Ca₂Pt₃CuGe₄ [P4̄m2, #115] by r²SCAN -> ωp 4.79 eV, rms electron group velocity at EF 6.33 ×10⁵ m/s, ρ0 × λ 14.1 ×10⁻¹⁶ Ω m², minimum plasma frequency 2.75 eV, maximum plasma frequency 5.53 eV, figure of merit ρλ along the optimal transport axis 10.5 ×10⁻¹⁶ Ω m²